Calculated properties

[r2SCAN] AsNaO5Tc (C2/c): calculated density = 4.66 g/cm^3, cohesive energy Ec = 4.69 eV per atom
[r2SCAN] LiTa5Tm (P4mm) (remark: 4f moments left out; the magnetic order is undecided): magnetic moment = 0.06 μB per atom